Computed values

compound  symmetry  system  theory  remark  result
Si-O bond breaking by HF2⁻ in the water-solvated Si(CH3)3-OSiH3 cluster model of a low-permittivity organosilicate  -  3 extra explicit H2O, [etchant] = 1 M, direct, adduct-free alternative to the lowest pathway found  ωB97M-V/C-PCM//B3LYP-D4  this method missed its lab check  ΔG‡(25 °C, largest rise from reactants or any earlier minimum) 97.9 kJ/mol
two-atom system of uncharged Zr and Pt in free space  -  unrestricted formalism, lowest electronic state obtained  scalar-relativistic r2SCAN  -  net number of unpaired electrons at 1.6 Å 2; net number of unpaired electrons at 1.8 Å 2; net number of unpaired electrons at 2 Å 2
disilicon dinitride oxide (Si2N2O)  -  O primary knock-on atom (PKA), sinoite structure, c < b < a, PKA bonded to 2 Si, 200-atom supercell, 0 K, recoil along [-0.25 0.08 -1], 75° from the direction to a bonded neighbor, impact parameter 0.5 Å with the Si atom 4.8 Å ahead, single trajectory, PKA energy 10.9 eV  HSE06 on r2SCAN geometries  not checked against measurements  highest potential energy of any trajectory frame, referenced to the ideal crystal 9.33 eV
ferroelectric lithium niobate  R3c  Ce substitutional on Li  HSE  not checked against measurements  300 K emission peak width (FWHM) for capture of a VBM hole by the +2 charge state 0.70 eV